DFT (r2SCAN) gives rhombohedral LaScS₂ (R3̄m) a shear modulus of 48 GPa and a Young's modulus of elasticity of 123 GPa. DFT (r2SCAN) gives monoclinic NaRh₃O₆ (C2/m) a shear modulus of 32 GPa and a Young's modulus of elasticity of 81 GPa. DFT (r2SCAN) predicts that orthorhombic CdNiHf₂O₇ (Cmcm) has a shear modulus of 108 GPa and a Young's modulus of elasticity of 276 GPa. DFT (r2SCAN) predicts that orthorhombic LiMgAl₄V₆O₁₆ (C222₁) has a shear modulus of 94 GPa and a Young's modulus of elasticity of 242 GPa. DFT (r2SCAN) gives tetragonal Y₁₀Pt₅Sb (P4/nbm) a shear modulus of 17 GPa and a Young's modulus of elasticity of 47 GPa. DFT (r2SCAN) predicts that hexagonal Ti₂SnN (P6₃/mmc) has a shear modulus of 80 GPa and a Young's modulus of elasticity of 202 GPa. DFT (r2SCAN) predicts that Hf2In2C (R-3m) has a shear modulus of 59 GPa and a Young's modulus of elasticity of 151 GPa. DFT (r2SCAN) gives orthorhombic ZrRh₂ (Pnma) a shear modulus of 58 GPa and a Young's modulus of elasticity of 158 GPa.